Computed values

According to DFT (r2SCAN), Hf2MoGe2 (P4/mbm) has an incompressibility of 172 GPa.

At the DFT (r2SCAN) level, YbCuP (P-62m) shows an incompressibility of 92 GPa.

According to DFT (r2SCAN), rhombohedral Ti₂Ta₃Al₂C₃ (R-3m, #166) has an incompressibility of 194 GPa.

According to DFT (r2SCAN), hexagonal TbNiAl (P-62m, #189) has an incompressibility of 98 GPa.

At the DFT (r2SCAN) level, triclinic NaLu₂OF₅ (P1, #1) shows an incompressibility of 115 GPa.

At the DFT (r2SCAN) level, Ti4CrBeTe2 (I4/mcm) shows an incompressibility of 108 GPa.

According to DFT-PBE, tetragonal TiNbRu₂ (P4/mmm, #123) has an incompressibility of 225 GPa.

At the DFT (r2SCAN) level, CeIrGa (P-62m) shows an incompressibility of 131 GPa.

At the DFT (r2SCAN) level, hexagonal EuPtBi (P6₃/mmc, #194) shows an incompressibility of 61 GPa.

According to DFT (r2SCAN), tetragonal K₂TaO₃F (I4mm, #107) has an incompressibility of 83 GPa.

According to DFT (r2SCAN), tetragonal Hf₂Co₃BeSi₄ (P-4m2, #115) has an incompressibility of 191 GPa.

At the DFT (r2SCAN) level, Hf3Au2 (P4/nmm) shows an incompressibility of 145 GPa.